First-principles data

* LiBiO2 (lithium bismuth oxide) in P63/mmc, no. 194: rSCAN (remark: doubtful: it includes the strain energy of another functional's geometry) heat of formation -1.3 eV/atom
* Pt2SnSi2 (platinum tin silicide) in P63/mmc, no. 194: r2SCAN heat of formation -0.6 eV/atom
* Cs2NaIrCl6 in Fm-3m: SevenNet-l3i5 (machine-learned potential) heat of formation -1.4 eV/atom
* In2Sb2S3Te3 in P2/m: r²SCAN+D3(BJ) heat of formation -0.4 eV/atom
* C10H6P4O4 in Fmmm, no. 69: rVV10 heat of formation -0.2 eV/atom
* Al6Pb4O12Te in I-43m, no. 217: PBEsol heat of formation -2.2 eV/atom
* Mn2IrO4 (manganese iridium oxide) in P2/m, no. 10: vdW-DF-cx (remark: doubtful: it includes the strain energy of another functional's geometry) heat of formation -1.1 eV/atom
* ZnSrSi2O6 in R-3, no. 148: r²SCAN+D3(BJ)-ATM heat of formation -2.7 eV/atom
* Mn2Ni3Ge (manganese nickel germanide) in P63/mmc, no. 194: PBEsol heat of formation -0.1 eV/atom
* NbMoSe4 in Pmma: HSE06+D3(BJ) (remark: doubtful: it includes the strain energy of another functional's geometry) heat of formation -0.8 eV/atom
* In2Te2S3 in C2/m: r²SCAN+D3(BJ) heat of formation -0.4 eV/atom
* SnSi4Ge4C in Cm: vdW-DF3-opt1 (remark: doubtful: it includes the strain energy of another functional's geometry) heat of formation 0.2 eV/atom
* BaCaMo2O8 in I-4: PBEsol heat of formation -2.6 eV/atom
* ordered SrMgSn0.25Ge0.75 in Pm, no. 6: PET-OMAD-S (machine-learned potential) heat of formation -0.6 eV/atom
* Cu3Au-type Cu3Pd: r²SCAN+SOC heat of formation -0.1 eV/atom
* Ga2Al4Sb5P in P3m1: HSE06 (remark: doubtful: it includes the strain energy of another functional's geometry) heat of formation -0.3 eV/atom
* CsTlAg2Br4 (cesium thallium silver bromide) in I222, no. 23: PBEsol heat of formation -0.9 eV/atom
* W-Cu compound WCu3 in P4/mmm, no. 123: PBEsol heat of formation 0.2 eV/atom
* ordered Cd0.25Zn0.75Se0.75Te0.25 in R3m, no. 160: PET-OMAD-S (machine-learned potential) heat of formation -0.6 eV/atom
* Ag2CoMgCs2S4 in C222, no. 21: PBEsol heat of formation -0.7 eV/atom
* Nb-W-Mo compound NbW5Mo2 in P4/mmm, no. 123: PET-OMat-S (machine-learned potential) heat of formation 0.0 eV/atom
* ordered TiCoSi0.5Ge0.5 in Pm, no. 6, ordered, space group Pm, 58% unlike pairs: PBEsol heat of formation -0.8 eV/atom
* ZnInAlTe4 (zinc indium aluminum telluride) in I-4, no. 82: GAM (remark: doubtful: it includes the strain energy of another functional's geometry) heat of formation -0.2 eV/atom
* Sn2Pb2SSe3 in P3m1: HSE06 heat of formation -0.4 eV/atom